Simulation summary

Our DFT code (PBEsol) run on Si: silicon with 2 O and 1 Si added, structure fd5a9e finished: total energy change from the initial state = -0.03 eV
HSE06 run on CdAu2I4 in I41/a finished: calculated direct gap Eg^dir = 2.75 eV
Our DFT code (LDA, charged gate) run on H|Si2|CH3 at −2% strain with 5×10¹² holes per cm² finished: electric-field-induced change in Eg = -8 meV, gate voltage = -0.576 V, capacitance-equivalent oxide thickness = 1.79 nm
r2SCAN run on AgEuP in #194 finished: mass per unit volume = 7.28 g/cm³, signed distance to the hull of all other phases (positive above) = -6 meV/atom, atomization energy per atom = 3.71 eV atom⁻¹, electronic DOS g(EF) = 0.13 per eV per atom
Our DFT code and PySCF (periodic CASCI) run on Rb2NaAlF6:Cr³⁺ finished: E(²E) = 1.953 eV, ΔE_Stokes of ⁴T_2 = 0.396 eV, emitted photon energy = 1.462 eV
learned potential, on a structure that it relaxed and DFT didn't run on Ni2P5Ti4 (0001) surface in #166 finished: hydrogen adatom adsorption energy Ead predicted by an ML potential on its own relaxed structure = 0.24 eV, adsorption energy E_ads of OH (structure optimized and energy computed with a machine-learning interatomic potential) = 0.41 eV, difference in adsorption energies (H minus OH) from geometry optimisation with a machine-learned force field = -0.17 eV
r2SCAN run on F4ScTl in #15 finished: r2SCAN high-frequency relative permittivity = 2.90
r2SCAN run on EuF6Th in #187 (remark: the magnetic order is undecided) finished: net magnetization = 0.85 Bohr magnetons per atom
r²SCAN+rVV10 run on AsGeInO6 in #149 finished: CBM effective mass = 0.26 mₑ
r2SCAN run on AlFe2Si3 in #129 finished: mass per unit volume = 4.82 g/cm³, signed distance to the hull of all other phases (positive above) = 48 meV/atom, atomization energy per atom = 4.72 eV atom⁻¹, electronic DOS g(EF) = 0.27 per eV per atom
PBE run on Al–0.09 at.% Y alloy (120 nm grain size, Σ5(310) GBs) finished: segregation energy E_seg = -1.41 eV
VASP (PBEsol) run on crystal of GaAs with beryllium doping of 10^19.9 per cm³, thermally annealed at 550 °C following 720 °C growth at anion share 0.75 under hydrogen at 10^−1 bar finished: common logarithm of the number of holes per cubic centimeter = 19.90, log10 of the compensating charge density in cm⁻³ = 15.1, log10 of the solubility limit in cm⁻³ = 20.71, supersaturation of the dopant = -0.440 eV
r2SCAN run on Al2CO (aluminum monoxycarbide) in #26, (110) surface finished: ionisation energy IE at the slab's level of DFT = 5.87 eV, E_vac − E_CBM with the slab's XC functional = 2.87 eV
r2SCAN run on AcGeRh in #62 finished: E_f = -0.81 eV atom⁻¹
PBE perturbation theory with r²SCAN-D4 force constants run on Be ZIF with F at position 2 and Cl at 4 and 5 finished: static dielectric constant εs = 2.51
r²SCAN+rVV10 run on AlBaIr in #129 finished: atomic volume = 24.8 Å3/atom